Formula  System  Functional  Remark  ¹⁷O NMR quadrupolar coupling parameter C_Q [MHz]
amorphous Ga-Zn oxide (Ga:Zn = 2:1)  O atom (bonded to 3 Ga; 3.88 Å from the defect) at interstitial H (charge +1; as a hydroxyl; nearest metals Zn at 2.4 Å, Ga at 2.5 Å, Ga at 2.8 Å, Ga at 2.8 Å and Ga at 2.9 Å)  HSE06 on r2SCAN geometries  such values missed their lab check; a learned potential made the glass; includes a lasting rearrangement of the glass  4.53
amorphous In-Ga-Zn oxide (In:Ga:Zn = 1:4:1)  O atom (bonded to 3 Ga; 3.79 Å from the defect) at interstitial H (charge +1; as a hydroxyl; nearest metals Ga at 2.4 Å, Ga at 2.4 Å, Ga at 2.7 Å, In at 3.1 Å and Ga at 3.1 Å)  HSE06 on r2SCAN geometries  such values missed their lab check; a learned potential made the glass  3.78